Task: estimate the r2SCAN meta-GGA result for In2Al4N3As3 (space group P3m1) (remark: without LO-TO splitting).
Answer: highest phonon wavenumber at q = 0 (without LO–TO splitting) 694 1/cm

Task: estimate the HSE06 hybrid DFT result for Nb2FePtSn2 (space group I-42d).
Answer: computed energy gap 1.09 eV